DFT results

formula & method & remark & net Bader charge on the adsorbate [e] & work function change on adsorption (one adsorbate per 1.14 nm²) [eV] & highest harmonic wavenumber of the adsorbate [cm-1] \\
\hline
WCl adsorbed on the W(110) surface & rev-vdW-DF2 & some starts fell apart, so it may be short-lived & -0.19 & 0.43 & 367 \\